Simulation summary

compound, symmetry, theory, formation energy [eV per atom]
CuNI, "P-3m1, trigonal", r²SCAN+D3, -0.09